Li2CuSb (Cmcm) by HSE06 -> computed band gap 0.00 eV